With HSE06@PBE, we obtain for Ge_{Si} in diamond cubic Si [Fd-3m] (site fraction 1/32) a calculated maximum gap around the Fermi energy of 1.142 eV and a calculated occupied-unoccupied gap of 1.142 eV. Experiment gives undoped Si (diamond structure, Fd-3m) a band gap of 1.12 eV. Calculations on In2Au3Sb5 [R3m] with r2SCAN meta-GGA (remark: doubtful: it includes the strain energy of another functional's geometry) yield a formation energy per atom of 0.0 eV atom⁻¹. Calculations on a (111)-oriented film of FeNi3 (≈8 Å thick, Ni → Pd substitution at the outermost Ni sites) with r2SCAN meta-GGA (remark: doubtful) yield a N(E) within ~0.2 eV of EF of 0.540 states/eV per atom and a spin polarisation near the Fermi level of -27.09 %. With DFT (PBE), we obtain for neutral V_{O} (site 1 of 3) in thortveitite-type In2Si2O7 (calculated in a cell of 33 atoms) a mean radial displacement of the defect's first coordination shell (positive outward) of 0.058 Å and a max. displacement of host atoms of 0.596 Å.